First-principles data

The (001) surface plane of HfB (space group Cmcm, orthorhombic) (film thickness 8.0 Å) was studied in DFT (r2SCAN), where its specific surface energy equals 2.82 J m-2.
The (10-10) surface plane of YCuPb (space group P6_3mc, hexagonal) (film thickness 7.9 Å) was studied in r2SCAN+rVV10 (remark: doubtful: it includes the strain energy of another functional's geometry), where its specific surface energy equals 1.59 J m-2.
The (001) surface plane of YNi2Zn4 (space group P4_2/mnm, tetragonal) (film thickness 6.0 Å) was studied in DFT (r2SCAN), where its specific surface energy equals 1.49 J m-2.
Within PET-OMAD-S (machine-learned potential), the (100) surface plane of LaAu2Ag2 (space group I4/mmm, tetragonal) (film thickness 8.0 Å) is found to have a specific surface energy of 1.07 J m-2.
Within BLYP, the (001) surface of MnIr4 (space group I4/m) (3.8 Å film) (remark: not the ground state; doubtful: it includes the strain energy of another functional's geometry) is found to have a specific surface energy of 2.33 J m-2.
The (010) surface plane of ZrTiNbN3 (space group C2/c, monoclinic) (film thickness 14.0 Å) was studied in r2SCAN+D3(BJ)+SOC (remark: doubtful: it includes the strain energy of another functional's geometry), where its specific surface energy equals 3.03 J m-2.
The (100) surface plane of Li5CuO4 (space group C2/m, monoclinic) (film thickness 4.5 Å) was studied in hybrid DFT (HSE06), where its specific surface energy equals 1.58 J m-2.
The (100) surface plane of Ni7In3 (space group C2/m, monoclinic) (film thickness 6.5 Å) was studied in PET-OMat-S (machine-learned potential), where its specific surface energy equals 1.28 J m-2.
Within DFT (r2SCAN), the (11-20) surface plane of BaReF6 (space group R-3m, rhombohedral) (film thickness 7.5 Å) is found to have a specific surface energy of 0.26 J m-2.
The (100) surface plane of LaCu2P2 (space group P4/nmm, tetragonal) (film thickness 8.4 Å) was studied in DFT (r2SCAN), where its specific surface energy equals 0.83 J m-2.
The (100) surface plane of NiAgCu2 (space group I4/mmm, tetragonal) (film thickness 7.5 Å) was studied in HISS (remark: doubtful: it includes the strain energy of another functional's geometry), where its specific surface energy equals 1.32 J m-2.
Within DFT (LDA), the (110) surface plane of Sc3Te4 (space group C2/m, monoclinic) (film thickness 3.9 Å) (remark: doubtful: it includes the strain energy of another functional's geometry) is found to have a specific surface energy of 0.67 J m-2.